Computed values

Q: What does r2SCAN molecular dynamics give for a recoiling O atom in InGaZnO₄ (layered Ga/Zn-ordered structure (b < a < c), PKA bonded to 2 Ga and 2 Zn, 182-atom supercell at 0 K, recoil along [0.54 1 0.46], 52° from aiming at a bonded neighbour, passing 1.1 Å from the In atom 4.6 Å ahead, one trajectory after a 14.3 eV recoil)?
A: The final PKA displacement is 4.0 angstrom.